Simulation summary

r²SCAN+U predicts that NaSr9Fe5Mo5O30 (I-4) has a shear modulus of 62 GPa and a Young's modulus of 161 GPa.